{"formula": "monoclinic hafnium oxide", "sg": "#14", "case": "F-Si pair (F_O–Si_Hf), charge +1, at a 3-fold site of O, C1 symmetry, atom: the defect's Si, with 5 O as neighbours", "xc": "r2SCAN meta-GGA", "largest wavenumber from the one-atom partial Hessian (rest of the lattice frozen) [cm-1]": 544, "middle principal Einstein frequency of the atom with the rest of the lattice held fixed [cm-1]": 484, "ν̃_E (softest axis, all other atoms fixed) [cm-1]": 476}
{"formula": "bare C54-TiSi2(001)", "case": "C atom (bonded to O and 2 C) of intact adsorbed hexafluoroacetylacetone (enol), coverage 0.64 per nm²", "xc": "r2SCAN+rVV10", "remark": "the thin slab distorts; the surface is metastable, as it has a lower form", "C-O bond distance [Å]": 1.31, "min. C-C bond distance [Å]": 1.35, "longest C–C bond length [Å]": 1.52, "height above the topmost non-hydrogen atom of the adsorbate-free surface [Å]": 2.9}
{"formula": "P at the Σ11 (113)[1-10] symmetric tilt grain boundary in fcc Cu", "case": "substituting for Cu 1.2 Å from the boundary plane, one solute atom per 0.85 nm²", "xc": "r2SCAN meta-GGA", "remark": "this method missed its lab check", "segregation energy relative to a substitutional site in bulk Cu (negative = favorable segregation) [eV]": -0.25}
{"formula": "gaseous TaFCl2", "case": "name: dichlorofluorotantalum", "xc": "ωB97M-V//ωB97X-D3(BJ)", "remark": "not checked against measurements", "E(neutral) − E(anion) at the anion's equilibrium geometry [eV]": 1.45}
{"formula": "dissociative electron attachment to gas-phase Mo(CO)₅(PH₃) producing Mo(CO)₄(PH₃)⁻ and CO", "xc": "B2GP-PLYP-D3(BJ)//ωB97X-D3(BJ)", "remark": "not checked against measurements", "thermochemical threshold at 0 K [eV]": 0.22}
{"formula": "indium phosphide", "case": "Sn atom occupying an In lattice site (Sn_In), charge state +1, free-carrier scattering neglected, defect concentration 1 × 10²⁰ cm⁻³", "xc": "HSE06 (partly with r2SCAN force constants) + T-matrix and Boltzmann transport", "remark": "the same calculation in r2SCAN missed its lab check on dopants that give free carriers; the defect's scattering is probably a little low", "relative reduction in κ_ph (300 K) [%]": 16, "increase in thermal resistivity at 300 K [m K/kW]": 2.7}
{"formula": "α-cristobalite SiO₂(101) with a single-silanol density of 4.9 nm⁻²", "case": "band of the torsion of OH bonded to Si (mixed with the Si-O stretch of OH bonded to Hf and Si; bend of OH bonded to Hf; one mode per cell) at the reacting site after the step O-HfCl3* + H2O → O-HfCl2(OH)* + HCl (earlier: HfCl4 binds at O-H and loses Cl as HCl), computational cell 1.6 nm² in area", "xc": "rev-vdW-DF2", "remark": "such values missed their lab check in r2SCAN+rVV10; the product may have lower forms", "harmonic wavenumber [cm-1]": 792}
{"formula": "CuAl₂ with an amorphous structure", "case": "quenched from the melt", "xc": "r2SCAN on PBEsol geometries", "remark": "a learned potential made the glass", "g(E_F) [states/(eV atom)]": 0.32, "energy above the I4/mcm crystal [eV/atom]": 0.114}